First-principles data

Y3Sn3Ge (Cmcm)
functional: DFT-r2SCAN
mean distance from Sn to its 8 nearest neighbours: 3.125 Å

Ag6Cu3Al2Sn4 (C2/m)
functional: rVV10
mean distance from Sn to its 8 nearest neighbours: 3.177 Å
mean distance from Al to its 8 nearest neighbours: 2.864 Å

Ir6Sn2GeB6 (Fmmm)
functional: DFT-r2SCAN
mean distance from Sn to its 8 nearest neighbours: 2.788 Å

Y3SnGe3 (Cmcm)
functional: DFT-r2SCAN
mean distance from Sn to its 8 nearest neighbours: 3.057 Å